When ZrLi₂N₂ in P3̄m1 is calculated with DD-r²SCANH with spin-orbit coupling, the calculated energy gap is 3.1 eV.
When InCsTe₂ in I4/mcm is calculated with r²SCAN+rVV10, the calculated energy gap is 1.5 eV. As measured, it has a band gap of 2.16 eV.
We ran DFT-HSE06 on Pt₂TeIBr in Imm2 and found that its calculated energy gap is 1.1 eV.
When KReO4 in I41/a is calculated with DFT-HSE06, the calculated energy gap is 5.7 eV.
When cubic perovskite SrLiF₃ is calculated with DFT-HSE06, the calculated energy gap is 9.5 eV.
We ran DFT-HSE06 on RaLiF₃ in P4/nmm and found that its calculated energy gap is 8.5 eV.
When LiPH₂Se₂ in C2/m is calculated with r²SCAN+D4, the calculated energy gap is 1.9 eV.
When ZrCl₄ in P2₁/c is calculated with r²SCAN+rVV10, the calculated energy gap is 2.5 eV.